DFT results

RPBE at r2SCAN's lattice run on zinc-blende ZnS, vacancy–H defect pair (V_Zn–H_i), trigonal C_3v center, charge q = -1 finished: bond length H-S (at the defect, 64-site cell, one k-point) = 1.367 Å